Computed values

We ran DFT-r2SCAN on Yb3Co2H12 (P-3m1) and found that its electrons per atom (filled shells, H 1s) is 1.1 and its band centre from the Fermi level (filled shells, H 1s) is -5.44 eV.

We ran r2SCAN+rVV10 on AgSn2Sb (R-3m) and found that its electrons per atom (filled shells, Sb 5s) is 1.7, its band centre from the Fermi level (filled shells, Sb 5s) is -9.16 eV, its electrons per atom (filled shells, Sb 5p) is 3.3 and its band centre from the Fermi level (filled shells, Sb 5p) is -3.07 eV.

When Tl2Mg(SeO3)2 (R-3m) is calculated with DFT-r2SCAN, the electrons per atom (filled shells, O 2p) is 4.9 and the band centre from the valence band top (filled shells, O 2p) is -3.01 eV.

We ran DFT-r2SCAN on Ca5Au2Sn (I4/mcm) and found that its electrons per atom (filled shells, Au 5d) is 9.8, its band centre from the Fermi level (filled shells, Au 5d) is -4.87 eV, its electrons per atom (filled shells, Sn 5s) is 1.8, its band centre from the Fermi level (filled shells, Sn 5s) is -7.09 eV, its electrons per atom (filled shells, Sn 5p) is 4.4 and its band centre from the Fermi level (filled shells, Sn 5p) is -1.66 eV.

When NaTl5Br6 (C2/m) is calculated with r2SCAN+rVV10, the electrons per atom (filled shells, Tl 6s) is 1.9, the band centre from the valence band top (filled shells, Tl 6s) is -3.76 eV, the electrons per atom (filled shells, Tl 6p) is 0.8, the electrons per atom (filled shells, Br 4p) is 5.4 and the band centre from the valence band top (filled shells, Br 4p) is -1.89 eV.

When Ti2VAlC (P4/mmm) is calculated with DFT-r2SCAN, the electrons per atom (filled shells, C 2p) is 3.4 and the band centre from the Fermi level (filled shells, C 2p) is -3.96 eV.

We ran r2SCAN+rVV10 on NiTeS (P3m1) and found that its electrons per atom (filled shells, Ni 3d) is 8.7, its band centre from the Fermi level (filled shells, Ni 3d) is -2.74 eV, its electrons per atom (filled shells, Te 5s) is 1.9, its band centre from the Fermi level (filled shells, Te 5s) is -11.90 eV, its electrons per atom (filled shells, Te 5p) is 3.9 and its band centre from the Fermi level (filled shells, Te 5p) is -3.94 eV.

When zinc orthostannate (P4_122) is calculated with DFT-r2SCAN, the electrons per atom (filled shells, Zn 3d) is 9.9, the band centre from the valence band top (filled shells, Zn 3d) is -4.19 eV, the electrons per atom (filled shells, Sn 5s) is 0.6, the band centre from the valence band top (filled shells, Sn 5s) is -6.50 eV, the electrons per atom (filled shells, Sn 5p) is 0.9 and the band centre from the valence band top (filled shells, Sn 5p) is -4.11 eV.

We ran r2SCAN+U on Tl4HgPu3O12 (C2/m) and found that its electrons per atom (filled shells, Tl 6s) is 1.8, its band centre from the valence band top (filled shells, Tl 6s) is -3.02 eV, its electrons per atom (filled shells, Tl 6p) is 0.5, its band centre from the valence band top (filled shells, Tl 6p) is -3.15 eV, its electrons per atom (filled shells, Hg 5d) is 9.8 and its band centre from the valence band top (filled shells, Hg 5d) is -5.69 eV.

We ran DFT-r2SCAN on RbNa3Pa4O12 (Im-3) and found that its electrons per atom (filled shells, Rb 4p) is 5.9, its band centre from the valence band top (filled shells, Rb 4p) is -8.94 eV, its electrons per atom (filled shells, Pa 6d) is 1.6, its band centre from the valence band top (filled shells, Pa 6d) is -2.77 eV, its electrons per atom (filled shells, Pa 5f) is 1.5 and its band centre from the valence band top (filled shells, Pa 5f) is -1.55 eV.

When La4GeSi3 (Cm) is calculated with DFT-r2SCAN, the electrons per atom (filled shells, Ge 4p) is 2.8, the band centre from the Fermi level (filled shells, Ge 4p) is -2.45 eV, the electrons per atom (filled shells, Si 3p) is 2.8 and the band centre from the Fermi level (filled shells, Si 3p) is -2.48 eV.

We ran DFT-r2SCAN on Ca2Pd2ZnGa (Ibam) and found that its electrons per atom (filled shells, Ga 4p) is 2.5 and its band centre from the Fermi level (filled shells, Ga 4p) is -3.13 eV.